{"formula": "intermetallic BaHgIn", "sg": "P63/mmc, no. 194", "xc": "r2SCAN", "calculated density [g/cc]": 7.62, "E_hull (compound itself excluded from the hull) [meV/atom]": 50, "cohesive energy of the solid [eV per atom]": 2.20, "density of states at the Fermi level [per eV per atom]": 0.60}